Simulation summary

Within r2SCAN+rVV10, Ti3AuO (Pm-3m) is found to have an asymmetry η of the gradient at Ti of 0.00 and a quadrupole coupling of ⁴⁹Ti of 6.60 MHz. ScTi2O3 (P-62m) was studied in r2SCAN+rVV10, where its asymmetry η of the gradient at Ti equals 0.00 and its quadrupole coupling of ⁴⁹Ti equals 8.37 MHz.